Compound, Space group, Case, Functional, Result
La4BiSbO4, P4/nmm, 2 + 2 superlattice, MACE-MPA-0 (machine-learned potential), V/N 23.2 Å³ per atom
Cr2Se2Te, -, "sheet, two layers, parallel, Te over a deeper Se", LDA, highest spin moment of any atom 3.128 Bohr magnetons; adhesion energy between the two layers 0.387 J m-2
NiPdCoFe, Pmmm, -, MACE-MPA-0 (machine-learned potential), formation enthalpy -0.01 eV per atom